Calculated properties

Task: estimate the r2SCAN result for ZrSr3Se5 (space group Fmmm).
Answer: mean atomic volume 32 Å3/atom